Calculated properties

At the r²SCAN level, hexagonal Sc2RuAl3 (P6_3/mmc, hexagonal) shows a ⟨ε_2^inter⟩ (λ = 800–2500 nm) of 36.8, a mean absorption cross section per unit volume of a small sphere in water at wavelengths from 700 to 1350 nm of 4.1 μm² per μm³ and a mean absorption cross section per unit volume of a small sphere in water at wavelengths from 400 to 700 nm of 15.3 μm² per μm³.
According to r²SCAN, monoclinic Ag5Al3 (C2/m, monoclinic) has a ⟨ε_2^inter⟩ (λ = 800–2500 nm) of 41.3, a mean absorption cross section per unit volume of a small sphere in water at wavelengths from 700 to 1350 nm of 3.28 μm² per μm³ and a mean absorption cross section per unit volume of a small sphere in water at wavelengths from 400 to 700 nm of 12.7 μm² per μm³.
At the r²SCAN level, tetragonal titanium diantimonide (I4/mcm, tetragonal) shows a ⟨ε_2^inter⟩ (λ = 800–2500 nm) of 27.8, a mean absorption cross section per unit volume of a small sphere in water at wavelengths from 700 to 1350 nm of 2.7 μm² per μm³ and a mean absorption cross section per unit volume of a small sphere in water at wavelengths from 400 to 700 nm of 7.7 μm² per μm³.
At the r²SCAN level, orthorhombic TaFeGe (Pnma, orthorhombic) shows a ⟨ε_2^inter⟩ (λ = 800–2500 nm) of 40.3, a mean absorption cross section per unit volume of a small sphere in water at wavelengths from 700 to 1350 nm of 4.9 μm² per μm³ and a mean absorption cross section per unit volume of a small sphere in water at wavelengths from 400 to 700 nm of 13.4 μm² per μm³.
At the r²SCAN level, tetragonal HfCo2Si2 (I4/mmm, tetragonal) shows a ⟨ε_2^inter⟩ (λ = 800–2500 nm) of 28.1, a mean absorption cross section per unit volume of a small sphere in water at wavelengths from 700 to 1350 nm of 6.3 μm² per μm³ and a mean absorption cross section per unit volume of a small sphere in water at wavelengths from 400 to 700 nm of 16.9 μm² per μm³.
At the r²SCAN level, Pd3Te4 (C2/m) shows a ⟨ε_2^inter⟩ (λ = 800–2500 nm) of 57.8, a mean absorption cross section per unit volume of a small sphere in water at wavelengths from 700 to 1350 nm of 3.3 μm² per μm³ and a mean absorption cross section per unit volume of a small sphere in water at wavelengths from 400 to 700 nm of 23.8 μm² per μm³.
At the r²SCAN level, Tm6Ni2Pb (Immm) shows a ⟨ε_2^inter⟩ (λ = 800–2500 nm) of 37.5, a mean absorption cross section per unit volume of a small sphere in water at wavelengths from 700 to 1350 nm of 5.5 μm² per μm³ and a mean absorption cross section per unit volume of a small sphere in water at wavelengths from 400 to 700 nm of 16.6 μm² per μm³.
At the r²SCAN level, Hf3C2O (C2/m) shows a ⟨ε_2^inter⟩ (λ = 800–2500 nm) of 28.4, a mean absorption cross section per unit volume of a small sphere in water at wavelengths from 700 to 1350 nm of 5.6 μm² per μm³ and a mean absorption cross section per unit volume of a small sphere in water at wavelengths from 400 to 700 nm of 30.8 μm² per μm³.
According to r²SCAN, η-Ti3NiAl2N has a ⟨ε_2^inter⟩ (λ = 800–2500 nm) of 41.6, a mean absorption cross section per unit volume of a small sphere in water at wavelengths from 700 to 1350 nm of 5.0 μm² per μm³ and a mean absorption cross section per unit volume of a small sphere in water at wavelengths from 400 to 700 nm of 15.9 μm² per μm³.
According to r²SCAN, inverse Heusler Fe2CoSi (F-43m) has a ⟨ε_2^inter⟩ (λ = 800–2500 nm) of 10.3, a mean absorption cross section per unit volume of a small sphere in water at wavelengths from 700 to 1350 nm of 5.0 μm² per μm³ and a mean absorption cross section per unit volume of a small sphere in water at wavelengths from 400 to 700 nm of 12.9 μm² per μm³.
According to r²SCAN, orthorhombic ScFeAl (Amm2, orthorhombic) has a ⟨ε_2^inter⟩ (λ = 800–2500 nm) of 48.4, a mean absorption cross section per unit volume of a small sphere in water at wavelengths from 700 to 1350 nm of 4.7 μm² per μm³ and a mean absorption cross section per unit volume of a small sphere in water at wavelengths from 400 to 700 nm of 18.6 μm² per μm³.
At the r²SCAN level, TiPd2Al3 (P4/mmm) shows a ⟨ε_2^inter⟩ (λ = 800–2500 nm) of 37.9, a mean absorption cross section per unit volume of a small sphere in water at wavelengths from 700 to 1350 nm of 4.7 μm² per μm³ and a mean absorption cross section per unit volume of a small sphere in water at wavelengths from 400 to 700 nm of 19.5 μm² per μm³.
At the r²SCAN level, monoclinic Tb3Pt4Ga7 (C2/m, monoclinic) shows a ⟨ε_2^inter⟩ (λ = 800–2500 nm) of 48.8, a mean absorption cross section per unit volume of a small sphere in water at wavelengths from 700 to 1350 nm of 4.1 μm² per μm³ and a mean absorption cross section per unit volume of a small sphere in water at wavelengths from 400 to 700 nm of 17.7 μm² per μm³.
At the r²SCAN level, tetragonal PrGeSi (I4_1md, tetragonal) shows a ⟨ε_2^inter⟩ (λ = 800–2500 nm) of 40.4, a mean absorption cross section per unit volume of a small sphere in water at wavelengths from 700 to 1350 nm of 4.0 μm² per μm³ and a mean absorption cross section per unit volume of a small sphere in water at wavelengths from 400 to 700 nm of 16.9 μm² per μm³.
According to r²SCAN, Hf2Zn3 (Cmcm) has a ⟨ε_2^inter⟩ (λ = 800–2500 nm) of 29.4, a mean absorption cross section per unit volume of a small sphere in water at wavelengths from 700 to 1350 nm of 7.3 μm² per μm³ and a mean absorption cross section per unit volume of a small sphere in water at wavelengths from 400 to 700 nm of 18.7 μm² per μm³.
At the r²SCAN level, tetragonal Pt5InP (P4/mmm, tetragonal) shows a ⟨ε_2^inter⟩ (λ = 800–2500 nm) of 34.1, a mean absorption cross section per unit volume of a small sphere in water at wavelengths from 700 to 1350 nm of 3.0 μm² per μm³ and a mean absorption cross section per unit volume of a small sphere in water at wavelengths from 400 to 700 nm of 12.6 μm² per μm³.
According to r²SCAN, tetragonal Sc2S (P4/nmm, tetragonal) has a ⟨ε_2^inter⟩ (λ = 800–2500 nm) of 29.5, a mean absorption cross section per unit volume of a small sphere in water at wavelengths from 700 to 1350 nm of 7.5 μm² per μm³ and a mean absorption cross section per unit volume of a small sphere in water at wavelengths from 400 to 700 nm of 29.2 μm² per μm³.
At the r²SCAN level, hexagonal ErFe2Al (P6_3/mmc, hexagonal) shows a ⟨ε_2^inter⟩ (λ = 800–2500 nm) of 46.3, a mean absorption cross section per unit volume of a small sphere in water at wavelengths from 700 to 1350 nm of 4.6 μm² per μm³ and a mean absorption cross section per unit volume of a small sphere in water at wavelengths from 400 to 700 nm of 17.2 μm² per μm³.